Q: What does rVV10 give for ordered GaTe₀.₅Se₀.₅ (P6̄m2, hexagonal) (at 3 GPa)?
A: The V/N is 26.3 Å³ per atom.

Q: What does PET-OMat-S (machine-learned potential) give for MnCdTe₂ (P3̄m1, trigonal)?
A: The bulk modulus K is 47 GPa.
In experiments on Cd0.5Mn0.5Te (alloy, zincblende, F-43m), the bulk modulus is 40 GPa (ultrasonic).